Calculated properties

At the DFT-r2SCAN level, AgInTe2 in R-3m shows an average vF of 5.861 10⁵ m/s.